Formula  Symmetry  Case  Functional  Result
V3W2Mo3  Immm, no. 71  (010) slab, 8.7 Å slab  r2SCAN  surface formation energy 3.06 J/m^2
Mg4Ag2Cu  R-3m, no. 166  neutral V_Ag center, calculated in a cell of 28 atoms  r2SCAN-L  average DOS within approximately ±0.4 eV of the Fermi level 0.340 states/eV per atom